triclinic NaGaGeSe3S (space group P1, #1) was studied in HSE06, where its calculated VBM–CBM gap equals 3.20 eV.
Within vdW-DF-cx, hexagonal TiNb2 (space group P63/mmc, #194) is found to have a calculated VBM–CBM gap of 0.00 eV.
tetragonal HfCo2Ag (space group P4/mmm, #123) was studied in LDA, where its calculated VBM–CBM gap equals 0.00 eV.
Within HSE06, LuRhH6 (space group R-3m) (on the lattice of LaRhH6) is found to have a calculated VBM–CBM gap of 2.22 eV.